Calculated properties

compound; symmetry; system; theory; remark; result
rhombohedral Al3CuNiPt3; R3; neutral antisite Pt on the Ni sublattice (PtNi), periodic cell with 32 atoms; r2SCAN meta-GGA; -; mean density of states in a window of roughly ±0.4 eV centred on EF 0.392 states/eV per atom
Hf2NbMn8Al; P3m1; neutral Al-on-Mn antisite (next to 6 Mn), 36-atom cell; r2SCAN meta-GGA; doubtful; "mean density of states in a window of roughly ±0.4 eV centred on EF 0.879 states/eV per atom; spin polarization near the Fermi level -8.95 %; total spin magnetic moment of the cell 0.674 μ_B; maximum spin magnetic moment on a single atom 2.608 μ_B"
tetragonal Al7AuSr2; P4mm; neutral Al vacancy defect (VAl) (site 4 of 5), periodic cell with 40 atoms; r2SCAN meta-GGA; -; mean density of states in a window of roughly ±0.4 eV centred on EF 0.317 states/eV per atom
tetragonal Ga6RhSr; P4/mmm; -; TM; -; mean density of states in a window of roughly ±0.4 eV centred on EF 0.343 states/eV per atom